Fm-3m K2Se(110) on Fd-3m Si(110) was studied in r2SCAN+rVV10 with HSE06 band edges, where its valence offset (film less substrate) equals -1.86 eV and its conduction offset (film less substrate) equals -0.0120 eV. orthorhombic ScAlO3(001)/cubic Cs2SnCl6(110) was studied in r2SCAN+rVV10 with HSE06 band edges, where its valence offset (film less substrate) equals 1.05 eV and its conduction offset (film less substrate) equals 3.67 eV. Within r2SCAN+rVV10 with HSE06 band edges, tetragonal Dy2O2Te(101)/rhombohedral RbLuO2(10-14), coincidence cell 3 (remark: 4f levels left out) is found to have a valence offset (film less substrate) of 2.54 eV and a conduction offset (film less substrate) of -0.961 eV. orthorhombic CoAsS(010)/Ruddlesden-Popper Ca3Ti2O7(100) was studied in r2SCAN+rVV10 with HSE06 band edges, where its valence offset (film less substrate) equals 0.194 eV and its conduction offset (film less substrate) equals -2.05 eV. cubic Ca3BiN(100)/B1 KI(100) was studied in r2SCAN+rVV10 with HSE06 band edges, where its valence offset (film less substrate) equals 4.24 eV and its conduction offset (film less substrate) equals 0.238 eV. Within r2SCAN+rVV10 with HSE06 band edges, tetragonal AlGaAs2(100) [zincblende (110)]/orthorhombic Na3AgO2(112) is found to have a valence offset (film less substrate) of 0.258 eV and a conduction offset (film less substrate) of -0.287 eV. trigonal CaMg2As2(10-11)/hexagonal Na3P(0001), coincidence cell 3 was studied in r2SCAN+rVV10 with HSE06 band edges, where its valence offset (film less substrate) equals 0.0927 eV and its conduction offset (film less substrate) equals 0.778 eV. tetragonal XeIF7(110)/cubic Si(100), coincidence cell 2 was studied in r2SCAN+rVV10 with HSE06 band edges, where its valence offset (film less substrate) equals -3.27 eV and its conduction offset (film less substrate) equals 0.308 eV. rhombohedral BiAlO3(11-20)/zinc-blende ZnTe(110) was studied in r2SCAN+rVV10 with HSE06 band edges, where its valence offset (film less substrate) equals -2.31 eV and its conduction offset (film less substrate) equals -0.660 eV. cubic SrN2O6(110)/half-Heusler YPtSb(110) was studied in r2SCAN+rVV10 with HSE06 band edges, where its valence offset (film less substrate) equals -5.34 eV and its conduction offset (film less substrate) equals -0.200 eV. Within r2SCAN+rVV10 with HSE06 band edges, cubic CsBr(110)/SiO2(100) [I-42d] is found to have a valence offset (film less substrate) of 2.61 eV and a conduction offset (film less substrate) of 0.351 eV. trigonal La2O2Se(0001)/rhombohedral Al2O3(0001) was studied in r2SCAN+rVV10 with HSE06 band edges, where its valence offset (film less substrate) equals 1.93 eV and its conduction offset (film less substrate) equals -3.00 eV. F-43m ZnSe(111)A on Fm-3m ThO2(111), fit 2 was studied in r2SCAN+rVV10 with HSE06 band edges, where its valence offset (film less substrate) equals 2.47 eV and its conduction offset (film less substrate) equals -1.22 eV. Within r2SCAN+rVV10 with HSE06 band edges, Pca21 HfO2(210) on Ibam SiSe2(100) is found to have a valence offset (film less substrate) of -1.16 eV and a conduction offset (film less substrate) of 2.22 eV. Within r2SCAN+rVV10 with HSE06 band edges, ferroelectric orthorhombic ZrO2(110)/rhombohedral NdAlO3(11-20) (remark: 4f levels left out) is found to have a valence offset (film less substrate) of -0.735 eV and a conduction offset (film less substrate) of -0.910 eV. Within r2SCAN+rVV10 with HSE06 band edges, Fm-3m Tl2PtCl6(111) on R-3m RbLuS2(0001) is found to have a valence offset (film less substrate) of -1.89 eV and a conduction offset (film less substrate) of -2.56 eV.